Computed values

1. monoclinic Sc4SiGe3 (Cm), Cm order: LDA N(E) within ~0.4 eV of E_F 0.536 states/eV per atom
2. hexagonal Sb3Te4 (P63/m): HSEsol N(E) within ~0.4 eV of E_F 0.434 states/eV per atom
3. MgTa5O12 (C2), on the lattice of MgV5O12: r2SCAN N(E) within ~0.4 eV of E_F 0.151 states/eV per atom
4. orthorhombic La2NiAs (Pnma): HSE06 N(E) within ~0.4 eV of E_F 0.578 states/eV per atom
5. cubic PtFe15 (Pm-3m), -1% uniaxial strain along [001]: r2SCAN N(E) within ~0.4 eV of E_F 0.605 states/eV per atom, spin polarization near the Fermi level -41.98 %, maximum site-projected spin moment 2.698 Bohr magnetons
6. tetragonal TiAg (P4/mmm): PBEsol N(E) within ~0.4 eV of E_F 1.187 states/eV per atom, energy relative to the ordered R-3m structure -70.38 meV per atom
7. tetragonal HfTiIr4Zn2 (I-4m2): rev-vdW-DF2 N(E) within ~0.4 eV of E_F 0.428 states/eV per atom
8. Hf3Nb3Ru4Ir2 (P4/mmm): r2SCAN N(E) within ~0.4 eV of E_F 0.918 states/eV per atom
9. trigonal Al3Ga3N5As (P3m1): MS2 N(E) within ~0.4 eV of E_F 0.103 states/eV per atom
10. orthorhombic NiAu2 (Cmmm), Cmmm order: r2SCAN (remark: doubtful) N(E) within ~0.4 eV of E_F 1.183 states/eV per atom
11. hexagonal Mn2Rh3Ge (P63/mmc): PBEsol (remark: not the ground state) N(E) within ~0.4 eV of E_F 0.700 states/eV per atom, spin polarization near the Fermi level 12.82 %, VRH shear modulus G 59.25 GPa, E_VRH 160.2 GPa, C11 277.4 GPa, C12 123.6 GPa
12. tetragonal SrCaCoMoO6 (P42/m): r2SCAN N(E) within ~0.4 eV of E_F 0.180 states/eV per atom, maximum site-projected spin moment 2.679 Bohr magnetons, energy relative to the ordered I-4 structure 5.417 meV per atom
13. L10 MnPd (P4/mmm): PBEsol N(E) within ~0.4 eV of E_F 0.519 states/eV per atom, maximum site-projected spin moment 3.657 Bohr magnetons [experiment: MnPd (CuAuI type, P4/mmm): ordered moment 4.4 μB (for Mn, 298 K, neutron diffraction)]
14. Pd8CuAuIn6 (I4/mmm): SOGGA N(E) within ~0.4 eV of E_F 0.362 states/eV per atom
15. monoclinic Zr8Co2N (C2/m), +1.2% uniaxial strain along [010]: r2SCAN (remark: doubtful: the average over energy may be far from the value at the Fermi level itself, and can even change the other way) N(E) within ~0.4 eV of E_F 0.893 states/eV per atom
16. Sr4Ru2CoNiSi4 (P1): HISS N(E) within ~0.4 eV of E_F 0.430 states/eV per atom
17. orthorhombic Pb2SnNb3O9 (Cmmm), +3.38% shear strain between [100] and [001]: r²SCAN-L N(E) within ~0.4 eV of E_F 0.373 states/eV per atom
18. orthorhombic HfRhGa (Pnma): HSE06 N(E) within ~0.4 eV of E_F 0.306 states/eV per atom
19. monoclinic Ge5Si7C4 (Pm): PBEsol N(E) within ~0.4 eV of E_F 0.116 states/eV per atom
20. trigonal TiMo3S6Te2 (P3m1), -1.6% biaxial strain in the (0001) plane: rev-vdW-DF2 N(E) within ~0.4 eV of E_F 0.270 states/eV per atom, E_strained − E_unstrained 7.381 meV per atom, avg. in-plane stress (+ = tension) -3.715 GPa
21. orthorhombic TaCu6Al5 (Cmmm), +2.4% biaxial strain in the (001) plane, other dimensions held: optB86b-vdW N(E) within ~0.4 eV of E_F 0.413 states/eV per atom
22. monoclinic CoNi2Cu3Al6 (Pm), +3% biaxial strain in the (001) plane: HSE06 N(E) within ~0.4 eV of E_F 0.198 states/eV per atom, spin polarization near the Fermi level -7.26 %, maximum site-projected spin moment 1.369 Bohr magnetons
23. rhombohedral Ag8In3Au (R3m): PBEsol (remark: doubtful: the k-mesh, or the interpolation on it, may be too coarse) N(E) within ~0.4 eV of E_F 0.360 states/eV per atom
24. orthorhombic Sc6Zn5In (Cmmm): N12 N(E) within ~0.4 eV of E_F 0.811 states/eV per atom